First-principles data

According to MACE-MPA-0 (machine-learned potential), Sr2NbO4 [I4/mmm] (+2% uniaxial strain along [110], other dimensions held) has an energy relative to the unstrained cell of 3.006 meV/atom and a uniaxial stress, positive in tension of 3.118 GPa.